Calculated properties

Within MVS, Sc3Co (P63/mmc) is found to have a density of states within about 0.2 eV of the Fermi level of 1.352 states/eV per atom.
Within PBEsol, WMoVCrC2 (P4mm) is found to have a density of states within about 0.2 eV of the Fermi level of 0.447 states/eV per atom, a shear modulus (Hill average) of 187.9 GPa, a Young's modulus (Hill average) of 471.1 GPa, an elastic constant C11 of 580.9 GPa, an elastic constant C12 of 223.4 GPa and an elastic constant C13 of 176.3 GPa.
Within r2SCAN+rVV10, Sc2MgSi2 (P4/mbm) (at the lattice parameters of Sc2AlSi2) (remark: doubtful) is found to have a density of states within about 0.2 eV of the Fermi level of 0.351 states/eV per atom.
PtAu (P63/mmc) was studied in SG4, where its density of states within about 0.2 eV of the Fermi level equals 0.608 states/eV per atom, its mean Fermi velocity equals 6.108 10⁵ m/s, its Drude plasma energy (mean over directions) equals 6.689 eV, its Drude plasma energy (in the basal plane) equals 7.113 eV, its Drude plasma energy (along c) equals 5.747 eV and its resistivity times mean free path, ρλ (mean over directions) equals 8.358 10⁻¹⁶ Ω m².
Hf3ZrCN3 (Pmmm) was studied in r2SCAN+SOC, where its density of states within about 0.2 eV of the Fermi level equals 0.291 states/eV per atom.
Within rMS-RPBEl, MgCu3In2 (P-3m1) is found to have a density of states within about 0.2 eV of the Fermi level of 0.276 states/eV per atom.
LaAuGa2 (R-3m) was studied in vdW-DF2, where its density of states within about 0.2 eV of the Fermi level equals 0.554 states/eV per atom, its mean Fermi velocity equals 5.015 10⁵ m/s, its Drude plasma energy (mean over directions) equals 4.069 eV, its Drude plasma energy (in the basal plane) equals 4.257 eV, its Drude plasma energy (along c) equals 3.663 eV and its resistivity times mean free path, ρλ (mean over directions) equals 16.45 10⁻¹⁶ Ω m².
BaCuGa3 (I4mm) was studied in LDA, where its density of states within about 0.2 eV of the Fermi level equals 0.410 states/eV per atom.
Within optB88-vdW, ZrTiNb2N4 (Pmmm) (on the lattice of ZrTiV2N4) is found to have a density of states within about 0.2 eV of the Fermi level of 0.427 states/eV per atom.
MoGeSi (I4mm) was studied in BEEF-vdW, where its density of states within about 0.2 eV of the Fermi level equals 0.135 states/eV per atom.
Within WC, V4C3 (Cmmm) is found to have a density of states within about 0.2 eV of the Fermi level of 0.600 states/eV per atom.
Ca2CoPtN (P4/mmm) was studied in mBEEF, where its density of states within about 0.2 eV of the Fermi level equals 0.396 states/eV per atom.